{"compound": "TiNiAs (001)", "space_group": "Pnma", "system": "10.6 Å film", "method": "MS1", "remark": "doubtful: it includes the strain energy of another functional's geometry", "surface energy [J/m²]": 2.03}
{"compound": "Al2GeO5 (001)", "space_group": "Cmcm", "system": "14.2 Å film", "method": "DFT-r2SCAN", "surface energy [J/m²]": 1.67}
{"compound": "ordered Bi2S2.5Se0.5 (010)", "space_group": "C2/m", "system": "4.0 Å film", "method": "SCAN", "remark": "doubtful: it includes the strain energy of another functional's geometry", "surface energy [J/m²]": 0.21}
{"compound": "HfTa2Ge2", "space_group": "P4/mbm", "system": "(100) surface, 3.5 Å film", "method": "DFT-r2SCAN", "surface energy [J/m²]": 2.42}
{"compound": "Hf2N2Se (11-20)", "space_group": "P63/mmc", "system": "3.6 Å film", "method": "PET-OMat-S (machine-learned potential)", "surface energy [J/m²]": 1.17}
{"compound": "Ga3B2NP4", "space_group": "R3m", "system": "(11-20) surface, 6.9 Å film", "method": "DFT-PBEsol", "surface energy [J/m²]": 0.78}
{"compound": "SrGeOSe2 (100)", "space_group": "P212121", "system": "9.3 Å film", "method": "DFT (LDA)", "remark": "doubtful: it includes the strain energy of another functional's geometry", "surface energy [J/m²]": 0.60}
{"compound": "Ti6Al2O (10-10)", "space_group": "P-3m1", "system": "9.9 Å film", "method": "SCAN", "remark": "doubtful: it includes the strain energy of another functional's geometry", "surface energy [J/m²]": 2.09}
{"compound": "CoPSe (cobalt phosphoselenide)", "space_group": "Pca21", "system": "(100) surface, 11.0 Å film", "method": "TM", "remark": "doubtful: it includes the strain energy of another functional's geometry", "surface energy [J/m²]": 1.37}
{"compound": "CuP2", "space_group": "P21/c", "system": "(001) surface, 6.9 Å film", "method": "DFT-PBEsol", "surface energy [J/m²]": 1.36}
{"compound": "Pd2AgSn (110)", "space_group": "Fm-3m", "system": "9.0 Å film", "method": "DFT-r2SCAN", "surface energy [J/m²]": 1.03}
{"compound": "Hf2TaC2N", "space_group": "P3m1", "system": "(11-20) surface, 6.4 Å film", "method": "DFT-r2SCAN", "surface energy [J/m²]": 3.36}
{"compound": "MgAuZn2", "space_group": "I4/mmm", "system": "(100) surface, 10.1 Å film", "method": "vdW-DF2", "remark": "doubtful: it includes the strain energy of another functional's geometry", "surface energy [J/m²]": 0.85}
{"compound": "NaLi2Sb (110)", "space_group": "Fm-3m", "system": "12.0 Å film", "method": "DFT-HSE06", "surface energy [J/m²]": 0.53}
{"compound": "VNiGa (11-20)", "space_group": "P-6m2", "system": "6.1 Å film", "method": "DFT-PBEsol", "surface energy [J/m²]": 2.29}
{"compound": "NbCoSi (001)", "space_group": "P4/nmm", "system": "6.2 Å film", "method": "MACE-MPA-0 (machine-learned potential)", "surface energy [J/m²]": 2.34}
{"compound": "Sc4RuCo", "space_group": "I422", "system": "(100) surface, 9.4 Å film", "method": "DFT-PBEsol", "surface energy [J/m²]": 1.30}
{"compound": "Ag5Al (10-10)", "space_group": "P-62m", "system": "4.3 Å film", "method": "DFT-HSE06", "remark": "doubtful: it includes the strain energy of another functional's geometry", "surface energy [J/m²]": 0.88}
{"compound": "Ti2TaW2Mo4 (001)", "space_group": "C2/m", "system": "20.1 Å film", "method": "DFT-r2SCAN", "surface energy [J/m²]": 2.68}
{"compound": "Ga2SbS4", "space_group": "I4/m", "system": "(100) surface, 14.4 Å film", "method": "DFT-PBEsol", "surface energy [J/m²]": 0.22}
{"compound": "Ta3V2C5 (110)", "space_group": "I4/mmm", "system": "4.3 Å film", "method": "DFT-PBEsol", "surface energy [J/m²]": 1.86}
{"compound": "Ti3AsSe3 (11-20)", "space_group": "P63/m", "system": "9.8 Å film", "method": "rMS-RPBEl", "remark": "doubtful: it includes the strain energy of another functional's geometry", "surface energy [J/m²]": 0.87}
{"compound": "Mn2Co3Al (010)", "space_group": "Cmmm", "system": "17.8 Å film", "method": "optB88-vdW", "remark": "doubtful: it includes the strain energy of another functional's geometry", "surface energy [J/m²]": 2.97}
{"compound": "Hf2MoPd (110)", "space_group": "P4/mmm", "system": "4.7 Å film", "method": "r2SCAN+SOC", "remark": "doubtful: it includes the strain energy of another functional's geometry", "surface energy [J/m²]": 2.11}